Computed values

- dissociation of adsorbed cyclo[C(CHCH2)CHCHCHCH] into cyclo[C(CHCH)CHCHCHCH]* and H* on Ru(0001): RPBE//rev-vdW-DF2 (remark: not checked against measurements) reaction energy (each species adsorbed separately) -0.09 eV
- CC(O)CC(C)O(a) → CC(O)CCO(a) + C(a) on the molybdenum (321) surface: r²SCAN+rVV10//rev-vdW-DF2 (remark: not checked against measurements) reaction energy (each species adsorbed separately) -0.09 eV
- methyl-terminated amorphous SiO2 with residual OH (2.8 Si-CH3 and 1.4 OH per nm²), a model of SiOCH, reaction O-H* + Ru(tmm)(CO)3 → O-Ru(CO)3(tmm·H)* (Ru(tmm)(CO)3 = tricarbonyl(trimethylenemethane)ruthenium), 1.45 nm² cell: ωB97M-V//r²SCAN+rVV10 (remark: not checked against measurements; one patch of a glass that a learned potential made; the slab may have a lower form) reaction energy (from the separated reactants to the adsorbed products) -0.89 eV
- NH2(ads) → NH(ads) + H(ads) on Ir(111) with a preadsorbed NH density of 5.8 nm⁻², 1.03 nm² cell: RPBE//rev-vdW-DF2 (remark: not checked against measurements) reaction energy (each species adsorbed separately) 0.13 eV